Simulation summary

DFT (r2SCAN) gives Nb4ZnGe [P4/mcc, no. 124] a density of states at the Fermi level of 0.58 per eV per atom. DFT (r2SCAN) predicts that Ta3MoGa2C2 [P3m1] has a worst-axis ρ0λ of 42.6 ×10⁻¹⁶ Ω m². DFT (r2SCAN) predicts that LiYbW2O8 [P2/c, no. 13] has a separation of the two highest valence bands in the VBM spin channel of 0.03 eV. DFT (r2SCAN) gives Cu5In [Cmmm] a ⟨V_Bader⟩(Cu) of 12.5 Å3 and a ⟨V_Bader⟩(In) of 15.8 Å3.